Simulation summary

LiCl (Immm), neutral Cl vacancy (V(Cl)), +1.6% biaxial strain in the (110) plane, 32-atom supercell by GGA-PBEsol → net magnetic moment of the simulation cell (spin only) 1 μ_B, largest on-site spin moment 0.015 μ_B
Ga3AlAsN3 (Pm) by PET-OMAD-S (machine-learned potential) → cell volume per atom 14 Å³ per atom
Bi, (11-20) film, thickness t ≈ 12 Å by GGA-PBE → length of lattice vector a 4.836 angstrom, b-axis lattice constant 6.664 angstrom, average nearest-neighbor distance 3.001 angstrom, thickness t measured between outermost atomic centres 8.777 angstrom
PdSeS (Pca21), (010) surface, 11.4 Å film by PET-OMAD-S (machine-learned potential) → E_surf 0.8 J m-2
Ta3Nb3C2N (P3), S-for-C substitution (S(C)) (site 2 of 2), dopant: S, 16.7% by GGA-PBE → mean density of states in a window of roughly ±0.4 eV centred on EF 0.356 states/eV per atom
Mg4SiGe (R-3m), (11-20) surface, 9.0 Å film by GGA-PBE → calculated bandgap energy 0.5 eV
MnFeNi (P3m1), Cr-for-Fe substitution (Cr(Fe)), dopant: Cr, 25% by revPBE → mean density of states in a window of roughly ±0.4 eV centred on EF 1.298 states/eV per atom
theta-TaN (P-6m2), neutral N vacancy, 36-atom cell, Ta-rich by r²SCAN → defect formation enthalpy ΔHf 2.6 eV
WMoSe3Te (P3m1), Bi substituting for W, 1 in 4 by rev-vdW-DF2 → substitutional energy 3.9 eV
IrCo2Al (Immm), (010) slab, 8.2 Å thick film by GGA-PBE → total magnetic moment per atom 0.8 μB/atom
thortveitite-type Lu2Si2O7, (110) slab, 15.9 Å thick film by GGA-PBE → average nearest-neighbor distance 1.739 angstrom, extent of the slab's atomic coordinates along the surface normal 14.87 angstrom, shortest interatomic contact 1.627 angstrom
Mn3Ir, (0001) film, thickness ≈ 8 Å, Mg substituted for the outermost Mn by LDA → work function φ 4.3 eV
Hf2S3Se (P3m1), As-for-S substitution (As(S)) (site 3 of 3), on 1 of 12 sublattice sites by vdW-DF-cx (remark: doubtful: it includes the strain energy of another functional's geometry) → substitutional energy 2.8 eV
hexagonal Pd2Ge by GGA-PBE → cell volume per atom 15 Å³ per atom
InGaAl2P4 (P3m1) by GGA-PBEsol → length of lattice vector a 3.922 angstrom, lattice parameter c 12.93 angstrom
Ti8C5 (R-3m) by r2SCAN+D3(BJ) (remark: doubtful: the average over energy may be far from the value at the Fermi level itself, and can even change the other way) → mean density of states in a window of roughly ±0.4 eV centred on EF 0.460 states/eV per atom